Calculated properties

Calculations on RbUO3Cl [P21/m] with r2SCAN yield a B/G of 1.66, a longitudinal sound velocity v<sub>L</sub> of 3.00 km/s, a v<sub>t</sub> of 1.73 km/s, a mean sound speed of 1.92 km/s, a Debye temperature of 207 K and a minimum lattice thermal conductivity of 0.47 W/m·K.
Calculations on Mg<sub>2</sub>TaNi<sub>3</sub>Sb<sub>3</sub> [Cc] with HSE06 yield a theoretical direct gap E<sub>g</sub>^dir of 0.73 eV, a theoretical E<sub>gap</sub> with SO coupling of 0.62 eV and a theoretical direct band gap with SOC of 0.74 eV.